Calculated properties

With LDA, we obtain for Sc-doped wurtzite GaN with Sc on 33.3% of cation sites ((0001) monodomain film, in-plane biaxial strain +1%, a single quasi-random Ga32Sc16N48 configuration) (remark: the same calculation in r2SCAN+rVV10 missed its lab check) a d33,eff of a clamped film along the film normal of 10.75 pm/V.

Calculations on the gas-phase reaction Ta((CH3)3CN)(N(CH3)2)3 → Ta((CH3)3CN)(CH3NCH2)(N(CH3)2) + HN(CH3)2 with r2SCAN-D4//PBE0-D3(BJ) (remark: not checked against measurements) yield a heat of reaction, ΔH, at 298 K of 265.9 kJ mol⁻¹.

Calculations on HfO2 in P21/c (baddeleyite structure, axes a < b < c, β = 100°, in tension along [101], other stresses relaxed) with r2SCAN (remark: not checked against measurements) yield an ε_eng at peak tensile stress of 5.6 %.

With r2SCAN, we obtain for an O atom (neighbours Ga at 1.86 Å (which has 4 O), Ga at 1.86 Å (3 O), Ga at 1.90 Å (4 O); 3.14 Å from the defect) at an O vacancy holding one H (charge 0; as H on metal; the missing O was bonded to 3 Ga; nearest metals Ga at 1.6 Å, Ga at 1.8 Å, Ga at 2.0 Å, Ga at 3.2 Å and Ga at 3.4 Å) in amorphous Ga2O3 (a-Ga2O3) (remark: not checked against measurements; a learned potential made the glass; this form is never the stable one in HSE06) an isotropic ¹⁷O hyperfine constant a_iso of -61.4 MHz, a ¹⁷O hyperfine coupling A_xx (smallest-magnitude principal value) of -52.9 MHz, a principal value of A(¹⁷O) with the second-largest magnitude of -53.0 MHz and a ¹⁷O HFC tensor principal value of greatest magnitude of -78.3 MHz.

With B3LYP-D4/C-PCM, we obtain for the second intermediate in the aqueous cleavage of the Ga-As bond of GaCl2(H2O)-AsH2 (a cluster model of GaAs) by H3PO4 (3 further explicit waters, etchant at 1 mol/L, a path on which the metal first binds the new group; at this point: with the bond whole and a new group other than water on the metal) a length of the Ga–As bond to the leaving group of 2.456 Å.

With rev-vdW-DF2//r2SCAN+rVV10, we obtain for tetrakis(dimethylamido)molybdenum adsorbed on a full inhibitor layer of acetylacetone (enol) (bound by Hacac → C5H7O2* + ½ H2; 3.3 per nm²), less one molecule per cell, on clean (110) surface of molybdenum (surface cell area 1.54 nm²) (remark: not checked against measurements) an adsorption energy for molecular (undissociated) adsorption, negative if favorable of -0.83 eV.

Calculations on the recoil ejection of F from the surface of (2×1)-reconstructed silicon (100) surface with one fluorine atom bonded to each dimer atom (kick 50° from the outward normal at a random open azimuth to the F atom, which has 1 F-Si bond to the surface and is outermost, 1.18 nm² cell at 0 K) with RPBE on r2SCAN geometries (remark: the same calculation in r2SCAN missed its lab check on differences between elements' cohesive energies) yield an E_removal (neutral F to infinite separation, unrelaxed) of 5.50 eV.

Calculations on TiO2 (anatase, 8 f.u.) with Ba on 1 of the Ti sites and F on 2 of the O sites (minimum-energy configuration among those examined, no residual stress, sp. gr. P-42m, anatase parent-cell axes (a ≤ b)) with r2SCAN+rVV10 (remark: this method missed its lab check) yield a soft TO mode frequency for E ∥ a of 59 cm-1, an ω_soft (E ∥ b) of 59 cm-1, a soft-mode frequency along the c axis of 253 cm-1, a fraction of the a-axis ionic permittivity due to the soft mode of 0.11, a relative weight of the soft mode in the phonon part of the permittivity (E ∥ b) of 0.11 and a soft-mode fraction of the ionic dielectric tensor component ε_ion,cc of 0.23.

Calculations on zinc blende Al0.67Sc0.33N with Mg on 2.08% of the cation sites and Hf on 2.08% of the cation sites (stress-free, one quasi-random Al30Sc16HfMgN48 cell) with r2SCAN+rVV10 (remark: not checked against measurements) yield an energy relative to the wurtzite phase of 117.6 meV per formula unit.

Calculations on CH2C(C)CH2* dissociation into CH2CC* and CH2* on the Al-terminated θ-CuAl2(001) surface with rev-vdW-DF2 (remark: not checked against measurements; the surface itself rearranges) yield a reaction energy for separately adsorbed reactants and products of 0.15 eV.

Calculations on the complex formed by an O-site vacancy and a Zn-site vacancy in InGaZnO4 in P2/m (Ga and Zn ordered in rows, charge +1, spin 1/2, on the O site with 2 Ga and 2 Zn at a mean 1.99 Å, about C1 symmetry, nucleus: Ga with 4 O at 1.84 to 1.96 Å, 3.84 Å from the atom with the most spin) with r2SCAN on HSE06 geometries (remark: the isotropic part lacks core polarization; in a test radical the isotropic part was over 25% off the all-electron value) yield a Fermi contact term for ⁶⁹Ga of -18.9 MHz and a dipolar hyperfine coupling T(⁶⁹Ga) (A∥ = A_iso + 2T) of 0.15 MHz.

Calculations on the aqueous conversion of [Mg(HO2)(OH)(H2O)3] (trigonal bipyramidal, singlet, ligand bound by 1 O, protonated at O) to [Mg(HO2)(OH)(H2O)2] (trigonal bipyramidal, singlet, ligand bound by 1 O and 1 OH, protonated at coordinated O) (balanced by liquid water; ligand, in any protonation state: peroxide) with LC-ωPBE-D3(BJ)/SMD//B3LYP-D4 with no outer waters (remark: not checked against measurements) yield a ΔG° at 25 °C of -0.7 kJ mol⁻¹.